Computed values

Compound  Space group  Case  Theory  Remark  Result
Ba-Sr-Pt compound Ba3Sr2Pt  -  film with its surfaces parallel to the (100) planes, ~9 Å thick, indexed on the ordered crystal's axes  r2SCAN  -  density of electronic states g(E) within roughly 0.2 eV on either side of the Fermi level 0.925 states/eV per atom
Mo2NbSe4Te2  -  Cr_Mo defect (next to 6 Se) in a sheet, 1/6 substitution  r2SCAN+rVV10  doubtful: the cells may differ in a second way, such as a distortion that only some of them made, so their differences needn't come from the stated change  density of electronic states g(E) within roughly 0.4 eV on either side of the Fermi level 0.473 states/eV per atom
L12 CrPt3  Pm-3m  Ru_Cr defect, 1/8 substitution  HSE12s  doubtful  total magnetic moment per cell 36.43 μ_B
Ti3Ge (titanium germanide)  Cmcm  (110) face, 10.0-Å-thick slab  HSE12s  -  density of electronic states g(E) within roughly 0.2 eV on either side of the Fermi level 0.705 states/eV per atom
CoCu2Al4  R-3m  (11-20) surface, 4.1 Å film  r2SCAN+rVV10  doubtful  density of electronic states g(E) within roughly 0.2 eV on either side of the Fermi level 0.412 states/eV per atom
RuCoPbO6 (ruthenium cobalt lead oxide)  P312  (11-20) face, 5.0-Å-thick slab  HSE06  -  EA 5.2 eV
Ti-Nb-Rh-In compound TiNbRh6In4  I4/mmm  -  r2SCAN  -  incompressibility 172 GPa
PSb3Si2Zn2  C2  -  PBEsol  doubtful  static dielectric constant 17
CaPdPtGe2 (calcium palladium platinum germanide)  P4/nmm  (100) face, 6.5-Å-thick slab  LDA  -  WF 4.1 eV
LiNaPo2S2Se2  F222  -  AM05  doubtful: it includes the strain energy of another functional's geometry  mixing enthalpy with respect to I-4m2 NaPoSeS and I-4m2 LiPoSeS 2.903 meV per atom
Li3LaAs2 (lithium lanthanum arsenide)  -  film with its surfaces parallel to the (10-10) planes, t ≈ 11 Å, outermost Li atoms replaced with Ag  MS-PBEl  -  IP 4.8 eV
YScInN3 (yttrium scandium indium nitride)  P4/nmm  (100) face, 9.9-Å-thick slab  r2SCAN  -  IP 3.8 eV